## orthorhombic BaCu3O4 (Cmmm, No. 65), +1.5% uniaxial strain parallel to [001]
BEEF-vdW results
net spin moment: 0.10 μB per atom